Simulation summary

[rev-vdW-DF2] the reaction CH2CHCHCH* → CHCHCHCH* + H* on Al-terminated θ-CuAl2(001) (remark: not checked against measurements): reaction energy with each species adsorbed separately = 0.65 eV
[RPBE on rescaled PBEsol geometries] TiN (Fm-3m), (9 -1 1) surface, unreconstructed, vicinal to (100), second lowest-energy edge termination in PBEsol at midway chemical potentials, whose least coordinated atom is Ti with 3 neighbours, with 0.5 fewer N atoms per period than the crystal and its terraces would have (remark: not checked against measurements): work function φ = 2.99 eV
[DD-PBE0] one F atom replacing one O atom in amorphous In-Ga-Zn oxide (In:Ga:Zn atomic ratio 5:1:3) (remark: a learned potential made the glass; not checked against measurements; the sites that gave a value needn't be typical): intersite standard deviation of the energy change on filling the oxygen vacancy (per ½F₂ consumed, vacant site charge 0, filled site charge +1, ε_F at the CBM) = 0.40 eV, intersite standard deviation of the energy change on filling the oxygen vacancy (per ½F₂ consumed, vacant site charge +2, filled site charge +1, ε_F at the CBM) = 0.30 eV
[r2SCAN meta-GGA] Al-terminated L12 Al3Sc(100) roughened by 0.5 monolayer of its own atoms on random lattice sites, mean of 2 samples, 134 Å² surface cell (remark: not checked against measurements): k∥-conserving fraction of electron reflection = 0.33, R_inter (fraction of electrons reflected into another band) = 0.35
[r2SCAN+rVV10] w-AlN:Sc with Sc at 25% of cation sites, (0001) film, ε_xx = ε_yy = +1%, single SQS cell (Al₃₆Sc₁₂N₄₈) (remark: not checked against measurements): longitudinal bulk acoustic wave velocity along the c axis, open circuit = 9.20 km s⁻¹
[transition-state theory on PBE0-D3(BJ)] gas-phase reaction SnMe3(nBu) → SnHMe3 + C4H8, C4H8: 1-butene (remark: not checked against measurements): log10 k∞ (s⁻¹) at 200 °C = -20.8, log10 k∞ (s⁻¹) at 300 °C = -14.8, log10 k∞ (s⁻¹) at 400 °C = -10.5
[scalar-relativistic PBE0] Te + Tl system (two neutral atoms in free space), lowest electronic state found, relative to the separated-atom limit (remark: not checked against measurements): potential energy of interaction with the atoms 0.4 Å apart = 9001.5 eV, potential energy of interaction with the atoms 0.45 Å apart = 6316.4 eV, potential energy of interaction with the atoms 0.5 Å apart = 4591.4 eV, potential energy of interaction with the atoms 0.6 Å apart = 2587.7 eV, potential energy of interaction with the atoms 0.7 Å apart = 1505.5 eV, potential energy of interaction with the atoms 0.8 Å apart = 911.8 eV
[PBE0-D3(BJ)] gas-phase reaction Co(tBu-dad)2 → Co(tBu-dad) + tBu-dad, tBu-dad: 1,4-di-tert-butyl-1,4-diazabutadiene (remark: not checked against measurements; a ground state's spin is unsure): BDE_298 = 339.2 kJ/mol, reaction entropy at 298 K and 1 bar = 220 J/(mol K)
[r2SCAN meta-GGA] amorphous oxide with a metal composition of In:Ga:Zn = 3:1:2, O atom (bonded to 1 In, 1 Ga and 1 Zn at 1.86 to 2.16 Å), defect-free, melt-quenched sample 3 (remark: such values missed their lab check; a learned potential made the glass): oxygen-17 quadrupolar coupling C_Q = 2.76 MHz, asymmetry parameter of the nuclear quadrupole interaction = 0.79
[transition-state theory on HSE06-D3(BJ)//r2SCAN+rVV10] amorphous HfO2 with 6.7 OH per nm², reaction O-H* + Ru(EtCp)2 → O-Ru(EtCp)* + EtCpH (Ru(EtCp)2 = bis(ethylcyclopentadienyl)ruthenium) at a full inhibitor layer of 3-hexyne (bound by hexyne + H* → C6H11*; 2.5 per nm²), 1.19 nm² cell, gas at 10 Pa (remark: not checked against measurements; from a constrained structure, not a true saddle; one patch of a glass that a learned potential made; with estimated vibrations): Arrhenius activation energy at 250 °C, relative to the adsorbed state = 2.90 eV, log10 of the rate constant from the adsorbed state in s⁻¹ at 250 °C = -15.4, base-10 logarithm of the reactive sticking coefficient, 250 °C = -27.5
[r2SCAN+rVV10] a Si dangling bond (backed by two Si and one O) near the interface of HfO2/SiO2 on Si(001) (model 2), 0.5 Å into the Si from interface 1, the upper (001) face of Si against SiO2, total charge 0, reaction: Si• + H2 → Si-H + H (remark: one path at one site in one model; the released atom ends up bonded, not free; the same calculation in HSE06 missed its lab check): activation energy of the forward reaction = 0.78 eV, activation energy of the reverse reaction = 1.78 eV, ΔE = E_final − E_initial = -1.00 eV
[HSE06-D3(BJ)//r2SCAN+rVV10] non-crystalline SiO₂ carrying 4.1 Si-CH₃ moieties per nm², etch step (*O)2Si(CH3)2 + HF(g) + HF(g) → (*O)SiF(CH3)2 + *OH + HF(g) (HF breaking the Si-O back bond, with a second HF as the proton's relay), Si site with initial bond lengths Si-O 1.64, 1.65 Å and Si-C 1.84, 1.85 Å, breaking the 1.65 Å bond, 1.45 nm² cell (remark: one patch of a glass that a learned potential made; one site of one small amorphous model): calculated initial thin-slab band gap including surface states = 6.96 eV, E_HOMO − E_vac of the slab before reaction = -7.94 eV, slab conduction band minimum (CBM) including surface states, relative to vacuum, before reaction = -0.98 eV
[PBE0-D3(BJ)] the gas-phase reaction SiH3(OEt) → SiH3(OH) + C2H4 (remark: not checked against measurements): ΔH‡_298K for a single step = 257.5 kJ/mol, S_TS − S_reactants at 298 K and 1 bar, single step = 8 J/(mol K)
[r2SCAN meta-GGA] w-Ga₀.₇₅Sc₀.₂₅N:La with La at 16.7% of cation sites, σ = 0, single SQS configuration, Ga₂₈Sc₁₂La₈N₄₈ (remark: the same calculation in HSE06 missed its lab check): calculated VBM–CBM gap (counting any defect levels) = 1.95 eV
[r2SCAN meta-GGA] substitution of Ti by Mn at the coherent interface formed by C54 TiSi₂(001) and the O-terminated (0001) surface of α-quartz SiO₂, most stable site, one solute atom per 0.59 nm², matched at 1:1 surface cells, rotated by 0.1°, SiO2 strained by -2.9% and -3.4%, with a the shortest axis and c the longest (remark: an idealized interface, with no sites tried inside the SiO2): d_min(Mn-Si) at the Mn solute = 2.33 angstrom, d_min(Mn-O) at the Mn solute = 2.69 angstrom, d_min(Mn-Ti) at the Mn solute = 2.97 angstrom, Bader charge of the manganese solute = 0.30 e, Hirshfeld magnetic moment of the Mn solute = 2.35 μB, atomic volume of the Mn solute (Voronoi) = 13.3 Å3
[optB88-vdW//rev-vdW-DF2] elementary step chain-C6* → CCCC* + C2* over Ru(101̄5), chain-C6: a chain of bare carbon atoms (remark: not checked against measurements): reaction energy with each species adsorbed separately = -0.74 eV
[r2SCAN-D4//ωB97X-D3(BJ)] gas-phase reaction Hf(N(CH3)2)3Cp + SiH3OH → Hf(N(CH3)2)2(OSiH3)Cp + HN(CH3)2, second reactant: a molecular model of a lone silanol, in its smallest model; surface modeled: silica (remark: not checked against measurements): activation enthalpy at 298 K relative to the separated reactants on the singlet surface = -29.9 kJ/mol
[TASK on r2SCAN+rVV10 geometries] capacitor stack at 0 V (film: wurtzite Al₀.₆₇Sc₀.₃₃N (0001), both electrodes: Zr-terminated ZrB₂ (0001)), 8 cation layers, cation-ordered alloy with the minority species in zigzag chains, AlB₂-structured ZrB₂ strained into lattice match with the film, sharp-interface monodomain model (remark: the same calculation in HSE06 missed its lab check; carriers spilled into the film in r2SCAN+rVV10, so barriers and fields reflect a pinned band edge, not the interface): φ_Bn at the interface where P points from the electrode into the film = -0.35 eV, electron injection barrier at the electrode to which the polarization points = 1.46 eV, depth of the valence-band maximum below the electrode Fermi level (P away from the interface) = 4.42 eV, hole barrier height for polarization directed toward the interface = 2.62 eV
[rev-vdW-DF2] a single Ir adatom on bare tetragonal W2N(001), of the β-Mo2N type (remark: the same calculation in r2SCAN+rVV10 missed its lab check on barriers; the adatom is metastable, as it's lower once it enters or rearranges the surface; the surface is metastable, as it has a lower form): hopping diffusion barrier E_hop along the lowest-barrier direction = 1.519 eV, E_d (hopping, second easiest direction) = 1.565 eV
[r2SCAN meta-GGA] AlPt (P2₁3, No. 198), isolated [111] nanowire with a diameter of 1.18 nm, made, modeled as a periodic Al₃₂Pt₃₂ cell of 64 atoms: mean relative bond-length change Δd/d_0 on relaxing the ideal bulk-truncated structure = -1.2 %, greatest width of the nanowire between atomic centres = 10.9 angstrom
[r2SCAN meta-GGA] Ge-I, H-P pair (Hᵢ–P_Ge), at the measured lattice, charge 0, C3v symmetry, local vibrational mode: the 2nd highest of 4, a bend or wag of H across its bond to Ge, 2-fold degenerate (remark: the structure may be metastable in r2SCAN): mode kinetic energy fraction on the defect H = 0.99
[LAK on r2SCAN geometries] a-InGaZnO₄ model prepared by cooling at 270 K/ps, O atom (bonded to 2 In, 1 Ga and 1 Zn; 3.38 Å from the defect) at an O vacancy (charge +2; the missing O was bonded to 1 In, 1 Ga and 1 Zn; nearest metals Zn at 2.1 Å, In at 2.5 Å, Ga at 3.0 Å, Ga at 3.1 Å and Ga at 3.5 Å) (remark: such values missed their lab check; a learned potential made the glass): oxygen-17 quadrupolar coupling C_Q = -3.46 MHz
[HSE06 on r2SCAN geometries] amorphous ternary oxide containing indium and gallium in a mole ratio of 1 to 2, O atom (bonded to 3 In and 1 Ga; 3.96 Å from the defect) at an O vacancy holding one H (charge -1; as H on metal; the missing O was bonded to 1 In and 3 Ga; nearest metals In at 2.0 Å, Ga at 2.1 Å, Ga at 2.2 Å, Ga at 2.4 Å and Ga at 3.2 Å) (remark: such values missed their lab check; a learned potential made the glass; metals trap two of the electrons, and in HSE06 such forms are almost never as stable as charge +1): oxygen-17 quadrupolar coupling C_Q = 1.56 MHz
[r2SCAN+rVV10//rev-vdW-DF2] SiFI₃* on Si-terminated CoSi₂(111) (remark: the same calculation in rev-vdW-DF2 missed its lab check): adsorbate binding energy (negative = attractive) = -0.66 eV, reaction energy of formation from gaseous HF, SiH₄, HI and H₂ = -3.99 eV
[r2SCAN+rVV10] hydroxylated α-Al2O3(0001), with 15.3 bridging OH per nm², band of the O-H stretch of weakly hydrogen-bonded OH bonded to two Al (the lower in wavenumber of 2 such; one mode per cell) at the reacting site after the step O-H* + SiMe2(NMe2)2 → O-SiMe2(NMe2)* + HNMe2, 1.4 nm² cell (remark: the product may have lower forms): mean length of the bonds involved in the stretch = 0.957 angstrom, k_∥ (Cartesian, interatomic, along the bond) = 50.5 eV/Å², H···C hydrogen bond distance = 2.36 angstrom
[DFT (PBEsol)] AlRu (Pm3̄m, No. 221), ledge along [010] on the (100) surface terminated by the Al layer, unreconstructed single-layer step, vicinal (501) surface, terrace width 14.9 Å, most stable edge termination in PBEsol at mid-range chemical potentials, lowest-coordinated atom Al (CN 6), 0.5 excess Al atoms per period relative to bulk and terraces, averaged over Ru atoms with CN 13 (cutoff 3.09 Å): displacement Δz from the ideal bulk site along the outward normal of the vicinal surface = 0.05 angstrom, mean signed deviation of bond lengths from their bulk values = -0.7 %, centroid of the occupied d-projected DOS with respect to E_F = -2.37 eV
[HSE06 on r2SCAN geometries] amorphous ternary oxide containing gallium and zinc in a mole ratio of 1 to 5, Zn atom (bonded to 3 O; to 4 O without the defect; 2.75 Å from the defect) at an O vacancy (charge +2; the missing O was bonded to 4 Zn; nearest metals Zn at 2.3 Å, Zn at 2.7 Å, Zn at 2.8 Å, Zn at 3.4 Å and Zn at 3.7 Å) (remark: such values missed their lab check; a learned potential made the glass): ⁶⁷Zn quadrupole coupling constant (C_Q) = 56.0 MHz
[r2SCAN meta-GGA] Pt₂Si (I4/mmm, No. 139), Si_Pt–V_Pt defect complex (remark: this method missed its lab check on diffusion in compounds; a lower path may exist): in-plane migration energy E_m (⊥ c) = 0.78 eV, E_a for diffusion in the a–b plane, formation energy included, stoichiometric material at 300 °C = 4.39 eV, migration energy E_m (∥ c) = 1.14 eV, activation enthalpy for diffusion parallel to c, ΔH_f + ΔH_m, at stoichiometry and 300 °C = 4.75 eV
[r2SCAN + Landauer transport] the Σ51 (551)[1-10] symmetric tilt grain boundary in fcc Ag (remark: this method missed its lab check): specific resistance = 0.129 fΩ m², mean electron reflectivity = 10.4 %, ballistic Landauer conductance per unit area = 0.8085 ×10¹⁵ S/m²
[r2SCAN on r2SCAN+rVV10 geometries] hydroxylated monoclinic ZrO2(-111), with 4.5 bridging OH per nm², C atom (in C3H5O2; bonded to 2 O and C) of reacted EtCOOH (split into C3H5O2 (on Zr) and H (on O)), coverage 0.75 per nm² (remark: other products may be lower): Bader effective charge of carbon in the ground state = 1.65 e
[PBE0-D3(BJ)//ωB97X-D3(BJ)] gas-phase bond fission of MoO₂Cl₂(OH₂) yielding MoOCl₂(OH₂) + O (remark: not checked against measurements): bond dissociation energy at 0 K = 5.41 eV
[r2SCAN + Boltzmann transport with a constant mean free path] Rh₅Ti₃ (Pbam, No. 55), r²SCAN geometry, c < a < b setting (remark: this method missed its lab check): ordinary R_H at 295 K (H ∥ a, low-field limit, negative if electron-like) = 4.47 ×10⁻¹⁰ m³/C, ordinary low-field Hall coefficient R_H for B ∥ b at 295 K (negative for electrons) = 1.04 ×10⁻¹⁰ m³/C, R_H (ordinary, B → 0, B ∥ c, T = 295 K, negative if electron-like) = 5.11 ×10⁻¹⁰ m³/C, ordinary ⟨R_H⟩ (295 K, B → 0, orientation average) = 3.54 ×10⁻¹⁰ m³/C